Compound, Symmetry, System, Functional, Remark, Result
intermetallic Li3Zn, Fm-3m, -, LDA, -, elastic stiffness c44 27.50 GPa; ν (Hill average) 0.328
intermetallic FeCoPtRh, Pmmm, -, LDA, -, net spin moment 1.11 μ_B/atom
intermetallic AgCu, P4/mmm, -1.5% uniaxial deformation along [001], PBEsol, "doubtful: the k-mesh, or the interpolation on it, may be too coarse", strain energy per atom 1.128 meV/atom; uniaxial stress (tension positive) -1.014 GPa
WMoSe3Te, -, "sheet, -0.75% uniaxial strain in its plane, at right angles to a shortest lattice vector", PBEsol, -, hole effective mass (harmonic mean over directions) 0.582 m_0; strain energy per atom 0.655 meV/atom; uniaxial stress (tension positive) -0.850 N/m